zinc-blende InP, (v_P + Si_In) complex, charge 0, Cs symmetry, local vibrational mode: the highest of 6 / DFT (r2SCAN) / share of the mode's kinetic energy (on the defect's Si) 0.40 / share of the mode's kinetic energy (on a P 2.36 Å from the defect's Si, the higher in share of 2 such) 0.28 / share of the mode's kinetic energy (on a P 2.36 Å from the defect's Si, the lower in share of 2 such) 0.25 / angle of the motion from a ⟨110⟩ direction (for the defect's Si) 1 degrees
wurtzite GaN (P6₃mc, hexagonal), (S_N + Mn_Ga) complex, charge +1, Cs symmetry, local vibrational mode: the highest of 3, in a phonon gap / DFT (r2SCAN) / share of the mode's kinetic energy (on the defect's S) 0.75 / share of the mode's kinetic energy (on a Ga 2.24 Å from the defect's S, the higher in share of 2 such) 0.11 / share of the mode's kinetic energy (on a Ga 2.24 Å from the defect's S, the lower in share of 2 such) 0.10 / angle of the motion from the c axis (for the defect's S) 90 degrees
ferroelectric orthorhombic HfO₂, (Si_Hf + Mg_Hf) complex, charge -2, C1 symmetry, local vibrational mode: the highest of 2, mainly a stretch of O-Si / DFT (r2SCAN) (remark: the structure may be metastable in r2SCAN) / share of the mode's kinetic energy (on an O 1.68 Å from the defect's Si) 0.69 / share of the mode's kinetic energy (on the defect's Si) 0.18 / share of the mode's kinetic energy (on an O 1.95 Å from the defect's Si) 0.02
wurtzite ZnO (P63mc), Ag on Zn's site next to interstitial Li, charge 0, Cs symmetry, local vibrational mode: the 4th highest of 6, in a phonon gap / DFT (r2SCAN) / share of the mode's kinetic energy (on the defect's Li) 0.51 / share of the mode's kinetic energy (on a nearby O) 0.12 / share of the mode's kinetic energy (on an O 1.83 Å from the defect's Li) 0.05 / share of the mode's kinetic energy (on an O 1.82 Å from the defect's Li) 0.04 / share of the mode's kinetic energy (on a Zn 2.49 Å from the defect's Li, the higher in share of 2 such) 0.04 / share of the mode's kinetic energy (on a Zn 2.49 Å from the defect's Li, the lower in share of 2 such) 0.04
zinc-blende GaAs (F4̄3m, cubic), Nᵢ center, charge 0, C2v symmetry, local vibrational mode: the 3rd highest of 3, mostly of atoms other than the defect's N / DFT (r2SCAN) (remark: may lie within the host's longitudinal optical band) / share of the mode's kinetic energy (on a Ga 1.91 Å from the defect's N, the higher in share of 2 such) 0.25 / share of the mode's kinetic energy (on a Ga 1.91 Å from the defect's N, the lower in share of 2 such) 0.25 / share of the mode's kinetic energy (on an As 1.79 Å from the defect's N) 0.13
B3 AlAs, C_As center, charge -1, Td symmetry, local vibrational mode: the 4th highest of 4, mostly of atoms other than the defect's C, 3-fold degenerate, in a phonon gap / DFT (r2SCAN) / share of the mode's kinetic energy (on an Al 2.03 Å from the defect's C, the highest in share of 4 such) 0.13 / share of the mode's kinetic energy (on an Al 2.03 Å from the defect's C, the 2nd highest in share of 4 such) 0.13 / share of the mode's kinetic energy (on an Al 2.03 Å from the defect's C, the 3rd highest in share of 4 such) 0.13 / share of the mode's kinetic energy (on an Al 2.03 Å from the defect's C, the 4th highest in share of 4 such) 0.12 / share of the mode's kinetic energy (on the defect's C) 0.09 / share of the mode's kinetic energy (on a nearby As, the highest in share of 5 such) 0.03
cubic GaP, (v_Ga + Si_Ga) complex, charge -2, Cs symmetry, local vibrational mode: the 4th highest of 4, mostly of atoms other than the defect's Si, in a phonon gap / DFT (r2SCAN) / share of the mode's kinetic energy (on the defect's Si) 0.03 / share of the mode's kinetic energy (on a P 2.30 Å from the defect's Si) 0.02
fluorite CaF₂, (Fᵢ + Na_Ca) complex, charge 0, Cs symmetry, local vibrational mode: the 2nd highest of 3, mainly a stretch of Ca-F / DFT (r2SCAN) (remark: the structure may be metastable in r2SCAN; the structure changed as it relaxed; may lie within the host's longitudinal optical band) / share of the mode's kinetic energy (on the defect's F) 0.41 / share of the mode's kinetic energy (on a Ca 2.29 Å from the defect's F) 0.15 / share of the mode's kinetic energy (on an F 1.76 Å from the defect's F) 0.09 / share of the mode's kinetic energy (on an F 1.69 Å from the defect's F) 0.09 / share of the mode's kinetic energy (on the defect's Na) 0.02 / angle of the motion from a ⟨110⟩ direction (for the defect's F) 1 degrees
cubic diamond (C), (Hᵢ + Mg_C) complex, charge -1, Cs symmetry, local vibrational mode: the 3rd highest of 4, mostly of atoms other than the defect's H and Mg / DFT (r2SCAN) (remark: may depend on the cell's size and k-points) / share of the mode's kinetic energy (on a C 2.00 Å from the defect's Mg, the lower in share of 2 such) 0.03
zinc-blende ZnS (F-43m), vacancy of Zn next to interstitial H, charge -1, C3v symmetry, local vibrational mode: the 3rd highest of 3, mostly of atoms other than the defect's H, 2-fold degenerate, in a phonon gap / DFT (r2SCAN) / share of the mode's kinetic energy (on an S 1.36 Å from the defect's H) 0.36 / share of the mode's kinetic energy (on a nearby S, the highest in share of 3 such) 0.07 / share of the mode's kinetic energy (on a nearby S, the 2nd highest in share of 3 such) 0.07 / share of the mode's kinetic energy (on a nearby S, the 3rd highest in share of 3 such) 0.07 / share of the mode's kinetic energy (on the defect's H) 0.04
4H-SiC, (B_Si + B_Si) complex, 4H polytype, charge -1, C1 symmetry, local vibrational mode: the 5th highest of 5, mostly of atoms other than the defect's B and B, in a phonon gap / DFT (r2SCAN) / share of the mode's kinetic energy (on a C 1.81 Å from the defect's B) 0.33 / share of the mode's kinetic energy (on a C 1.67 Å from the defect's B) 0.10 / share of the mode's kinetic energy (on a nearby Si) 0.06 / share of the mode's kinetic energy (on the defect's B with the longer distance to its nearest C) 0.06
periclase (MgO), (Na_Mg + B_Mg) complex, charge -1, Cs symmetry, local vibrational mode: the highest of 3 / DFT (r2SCAN) / share of the mode's kinetic energy (on the defect's B) 0.62 / share of the mode's kinetic energy (on an O 1.53 Å from the defect's B, the higher in share of 2 such) 0.08 / share of the mode's kinetic energy (on an O 1.53 Å from the defect's B, the lower in share of 2 such) 0.07 / share of the mode's kinetic energy (on an O 1.60 Å from the defect's B) 0.04 / angle of the motion from a ⟨110⟩ direction (for the defect's B) 1 degrees